LDA, by a search for non-collinear orders gives ThMn<sub>2</sub>GaGe (space group P4/nmm) a net magnetisation with non-collinear spins allowed of 0.00 μB per formula unit.

r2SCAN, by a search for non-collinear orders gives SrMn<sub>2</sub>AsF<sub>3</sub> (space group I-4m2) a net magnetisation with non-collinear spins allowed of 0.00 μB per formula unit.

r2SCAN+U, by a search for non-collinear orders gives FeSc<sub>4</sub>Al<sub>3</sub>O<sub>12</sub> (space group P-6m2) a net magnetisation with non-collinear spins allowed of 0.00 μB per formula unit.

r2SCAN, by a search for non-collinear orders gives MgFe<sub>2</sub>As<sub>2</sub> (space group P2/c) a net magnetisation with non-collinear spins allowed of 0.00 μB per formula unit.

r2SCAN+U, by a search for non-collinear orders gives ZnFeInO<sub>4</sub> (space group R3m) a net magnetisation with non-collinear spins allowed of 0.00 μB per formula unit.

r2SCAN, by a search for non-collinear orders gives FeV<sub>2</sub>O<sub>4</sub> (space group I4<sub>1</sub>/amd) a net magnetisation with non-collinear spins allowed of 0.00 μB per formula unit.

r2SCAN+U, by a search for non-collinear orders gives MnSr3AsF5 (space group R3m, no. 160) a net magnetisation with non-collinear spins allowed of 0.00 μB per formula unit.

LDA, by a search for non-collinear orders predicts that Mn<sub>2</sub>IrGe (space group P4/mmm) has a net magnetisation with non-collinear spins allowed of 2.45 μB per formula unit.